Simulation summary

We ran r²SCAN on Na2SrCdF6 (P21/c) and found that its electron mass 2° off the ab-plane normal is 0.59 m_0 and its electron effective mass perpendicular to that direction is 0.58 m_0. When Sr3Th2ZrP6 (#12) is calculated with r2SCAN+rVV10, the conduction-band effective mass along b is 0.24 m_0, the electron effective mass along a direction 11° from [101] is 0.25 m_0 and the electron effective mass along a direction 10° from [10−1] is 0.31 m_0.